baddeleyite-type HfO₂, Pd_Hf defect, charge 0, atom: Pd with 6 O at 1.96 to 2.16 Å, part of the defect
functional: r2SCAN ΔSCF
remark: such values missed their lab check, which had only other elements; less sure, as charge may have moved towards the hole
core-level Pd 3d binding-energy shift (relative to Pd on Hf's site at charge -2): 3.19 eV
final-state (screening) part of the Pd 3d shift (relative to Pd on Hf's site at charge -2): -0.82 eV